| compound | symmetry | case | functional | remark | E_surf [J m⁻²] |
|---|---|---|---|---|---|
| BaSc₂F₈(201) surface | C2, #5 | - | r2SCAN | - | 0.5 |
| Ce2Rh4Pt2B | P4/mmm | (100) surface | r2SCAN | - | 1.9 |
| Li₃Cu₁₃(111) surface | Im3̄m, #229 | - | r2SCAN | - | 1.3 |
| antiperovskite MgCo₃C(111) surface | - | - | r2SCAN | - | 2.2 |
| Hf₃SiO₈(100) surface | P4̄3m, #215 | - | r2SCAN | - | 1.6 |
| Hf₆CoGa₂(213̄0) surface | P6̄2m, #189 | - | r2SCAN | - | 2.0 |
| Rb₂CrF₅(101) surface | Pnma, #62 | - | r2SCAN+rVV10 | - | 0.4 |
| Hf3MoZn2 | Cmmm | (001) surface | r2SCAN | - | 1.8 |
| Au₇CdAl₂(001) surface | I4/mmm, #139 | - | r2SCAN | - | 1.0 |
| ordered Ge₀.₃₁₂₅Si₀.₆₈₇₅(011̄) surface | P1, #1 | - | r2SCAN | - | 1.4 |
| Cs₂O₂(031) surface | Immm, #71 | - | r2SCAN | - | 0.2 |
| ZrCoSn(202̄1) surface | P6̄2m, #189 | - | r2SCAN | - | 1.6 |
| cubic CsSnCl3 | Pm-3m | (111) surface | r2SCAN+rVV10 | - | 0.2 |
| BaNb₄O₆(001) surface | P4/mmm, #123 | - | r2SCAN | - | 1.1 |
| YMoFe11 | Imm2 | (100) surface | r2SCAN | - | 2.2 |
| zircon-type YAsO₄(100) surface | - | - | r2SCAN | - | 0.7 |
| Sr₂Fe(CN)₂(010) surface | Ibam, #72 | spin-paired calculation | r2SCAN | - | 0.6 |
| Ru₅ZnSi₄(0001) surface | R3̄m, #166 | - | r2SCAN | - | 2.2 |
| Mg₂Pt(110) surface | I4/mcm, #140 | - | r2SCAN | - | 1.1 |
| ZnInSbTe(101̄4) surface | R3m, #160 | - | r2SCAN+rVV10 | - | 0.6 |
| SrZnSn₂(001) surface | Cmcm, #63 | - | r2SCAN | - | 0.5 |
| SrAg3Sb2 | C2/m | (20-1) surface | r2SCAN | - | 0.5 |
| Ga₂SiS(101) surface | I4̄2d, #122 | - | r2SCAN | - | 0.8 |
| Al₂TeS₂(201) surface | Cc, #9 | - | r2SCAN | perhaps lowered by a distortion | 0.3 |
| Ag₃BiTe₄(100) surface | C2/m, #12 | - | r2SCAN+rVV10 | - | 0.5 |
| TiAu₄(110) surface | I4/m, #87 | - | r2SCAN | - | 1.3 |
| Na₃PS₄(411) surface | I4̄3m, #217 | - | r2SCAN+rVV10 | may be polar | 0.6 |
| thortveitite-type Zn₂V₂O₇(010) surface | - | - | r2SCAN | - | 0.7 |
| Pt₅SiSb(001) surface | P4/mmm, #123 | - | r2SCAN | - | 1.2 |
| ordered Na₀.₈Li₀.₂F(010) surface | Immm, #71 | - | r2SCAN | - | 0.3 |
| Ta₃NiB₃(001) surface | Cmcm, #63 | spin-paired calculation | r2SCAN | - | 3.4 |
| ScFe₂Si₂(111) surface | Pbcm, #57 | - | r2SCAN | - | 2.0 |